First-principles data

RPBE run on S at the Σ9 (114)[1-10] symmetric tilt grain boundary in fcc Cu, 0.92 solute atoms per nm² (remark: the same calculation in r2SCAN missed its lab check; a lower structure may exist) finished: segregation energy from its most stable site in bulk Cu (negative if bound) (most stable site) = -0.41 eV